According to GAM, pyrite-type MgO2 (-4.5% (001) biaxial strain, out-of-plane dimension fixed) has an E_strained − E_unstrained of 44.87 meV atom⁻¹ and a mean in-plane stress σ∥ (positive = tensile) of -17.60 GPa. At the PBEsol level, Cs4 P2 Zn1 (R-3m) shows a volume of 41 Å^3/atom. At the r²SCAN level, La2 Pd1 Zn1 (Amm2) shows an electron-phonon coupling parameter of 0.821 and a mean free path of electrons at 300 K of 1.999 nm. According to LDA, SnGe4Pb (P3m1) (remark: doubtful: it includes the strain energy of another functional's geometry) has an E_form of 0.1 eV atom⁻¹.